{"formula": "gaseous MoMe", "case": "name: methylmolybdenum", "xc": "G0W0@ωB97X-D3(BJ)//ωB97X-D3(BJ)", "remark": "not checked against measurements", "binding energy of occupied level 7 (counted from the highest, with levels of like energy grouped) [eV]": 21.0}
{"formula": "ordered Hf0.5Zr0.5O2", "sg": "Pc", "case": "Rh_Hf, net spin moment: 2 μB for charge +1, 1 μB for charge 0", "xc": "HISS", "remark": "the host also self-traps holes; from an extrapolated curve; such barriers missed their lab check, and real ones can be far lower", "classical capture barrier from the configuration-coordinate curves (hole capture at charge 0) [eV]": 0.02}
{"formula": "InGaZnO4", "sg": "P2/m", "case": "Ga_Zn–v_Zn pair, no cation disorder, net spin moment per supercell 1 μB in charge state 0 and 0 μB in charge state -1", "xc": "r2SCAN + one-dimensional multiphonon theory with HSE06 coupling", "remark": "one charge is never the lowest (negative U); such values missed their lab check badly, and real capture can be far faster", "direct multiphonon capture cross-section at 300 K (electron capture at charge 0) [cm²]": 1.3e-20}
{"formula": "hexagonal BN", "case": "N_B–v_B pair, experimental lattice parameters, q = 0, S = 1/2, approximately Cs symmetry", "xc": "r2SCAN on HSE06 geometries", "net spin on all the B atoms [electrons]": 0.01, "net spin on all the N atoms [electrons]": 0.99}